Simulation summary

Sc₂Fe₃Sn in P6₃/mmc was studied in r2SCAN, where its formation energy equals -0.3 eV/atom. Within r2SCAN, Zr2Zn in I4/mcm is found to have a formation energy of -0.2 eV/atom. Within r2SCAN, TiCo₂Cu in P4/mmm is found to have a formation energy of -0.1 eV/atom. Y5Co2Al2 in Pbam was studied in r2SCAN, where its formation energy equals -0.3 eV/atom. Ca₂LaAlO in P4/mmm was studied in r2SCAN, where its formation energy equals -1.4 eV/atom. BaRhPdSi₂ in I-4m2 was studied in r2SCAN, where its formation energy equals -0.8 eV/atom. CuMg₂F₆ in Cmce was studied in r2SCAN, where its formation energy equals -3.1 eV/atom. Ca₃Ni₈In in R3m was studied in r2SCAN, where its formation energy equals -0.1 eV/atom. WMo in P-1 was studied in r2SCAN, where its formation energy equals 0.0 eV/atom. Within r2SCAN, Sr5Pb4 in Pnma is found to have a formation energy of -0.7 eV/atom. YSnGe in Cmcm was studied in r2SCAN, where its formation energy equals -0.7 eV/atom. CuMg₁₄NiO₁₆ in P4/mmm was studied in r²SCAN+U, where its formation energy equals -2.8 eV/atom. Within r²SCAN+U, Na₃Co(NO₂)₆ in R-3 is found to have a formation energy of -0.8 eV/atom. Experiment gives Na3Co(NO2)6 (phase not stated) a formation enthalpy of -1423 kJ/mol (298 K). ScIrBi in F-43m was studied in r2SCAN, where its formation energy equals -0.7 eV/atom. K₂YSbSe₄ in P2/m was studied in r²SCAN+rVV10, where its formation energy equals -1.4 eV/atom. Within r²SCAN+rVV10, Rb₆Br₂Cl₃F in C2/m is found to have a formation energy of -2.2 eV/atom. TlZnSbSe3 in P21/m was studied in r²SCAN+rVV10, where its formation energy equals -0.5 eV/atom. Sr2Cu3AgAs4 in P-4m2 was studied in r2SCAN, where its formation energy equals -0.6 eV/atom. Within r2SCAN, Zr₃NiPt₂ZnIn₂ in Amm2 is found to have a formation energy of -0.8 eV/atom. LaSnGe in Cmcm was studied in r2SCAN, where its formation energy equals -0.7 eV/atom. Within r2SCAN, SrPtGe2Si in I4mm is found to have a formation energy of -0.7 eV/atom. ZrNbW₄ in F-43m was studied in r2SCAN, where its formation energy equals 0.0 eV/atom. Within r²SCAN+rVV10, K₃PmSm₂Se₆ in C2/m is found to have a formation energy of -2.0 eV/atom. Tl2CuMn2Se6 in C2/m was studied in r2SCAN, where its formation energy equals -0.5 eV/atom.